Computed values

Q: What does r2SCAN give for Co$_4$CuFeSc$_2$C$_2$ (space group I4/mmm, No. 139) (at 2 GPa) (remark: without LO-TO splitting)?
A: The top zone-centre optical mode is 716 cm^-1.

Q: What does HSEsol give for Heusler FeCo$_2$Si (remark: without LO-TO splitting)?
A: The top zone-centre optical mode is 335 cm^-1.